Simulation summary

Formula; Symmetry; System; Theory; Remark; Result
orthorhombic Zr3O3N2; Cmcm, orthorhombic; Dy_Zr center, growth environment most conducive to this defect, lattice site 4c (0, 0.19, 0.25); r2SCAN with HSE06 band edges; further charges may be stable; "energy of formation for net charge 0 with the electron chemical potential at the VBM 2.94 eV; energy of formation for net charge -1 with the electron chemical potential at the VBM 3.39 eV"
cubic In4As3P; P-43m, cubic; As_i center, in the growth regime where the defect forms most readily; r2SCAN+rVV10 with HSE06 band edges; further charges may be stable; "energy of formation for net charge +3 with the electron chemical potential at the VBM 2.29 eV; energy of formation for net charge +2 with the electron chemical potential at the VBM 2.48 eV; energy of formation for net charge +1 with the electron chemical potential at the VBM 2.30 eV; energy of formation for net charge 0 with the electron chemical potential at the VBM 2.94 eV; energy of formation for net charge -1 with the electron chemical potential at the VBM 4.01 eV"